Simulation summary

blue gold (AuIn$_{2}$) | DFT (r2SCAN) | v$_{F}$,rms: 1.25 ×10⁶ m/s | ω$_{log}$: 8.1 meV | ħω̄_2: 11 meV | Eliashberg function moment 2∫ω α²F(ω) dω: 46 meV² | phonon energy ħω where cumulative λ(ω) reaches λ/2: 9.1 meV | maximum phonon energy: 18 meV
orthorhombic SiSe2 (space group Ibam), electrons | r2SCAN+SOC | Seebeck coefficient S at T = 900 K and doping concentration 1e+18 cm⁻³: -606 μV/K | Seebeck coefficient S at T = 900 K and doping concentration 1e+19 cm⁻³: -409 μV/K | Seebeck coefficient S at T = 900 K and doping concentration 1e+20 cm⁻³: -220 μV/K | Seebeck coefficient S at T = 900 K and doping concentration 1e+21 cm⁻³: -90 μV/K